According to rev-vdW-DF2, solid Al2Cu2(OiPr)10 (molecular crystal, space group P21/c, 2 formula units per primitive cell, an ordered model of a disordered crystal) has a mean Al-O bond length of 1.771 Å, a mean Cu-O bond length of 1.958 Å, a mean bridged Cu-Cu distance of 2.963 Å, a shortest intermolecular O-H contact of 2.44 Å, a shortest intermolecular H-H contact of 2.20 Å and a shortest intermolecular C-H contact of 2.87 Å.